Calculated properties

| Compound | Space group | Theory | Result |
|---|---|---|---|
| Mg2AsH | No. 166 | TM | average volume per atom 22 Å3/atom |
| L12 VRh3 | - | HSE12 | average DOS within approximately ±0.2 eV of the Fermi level 0.338 states/eV per atom; Fermi velocity averaged over the Fermi surface 7.011 10⁵ m/s |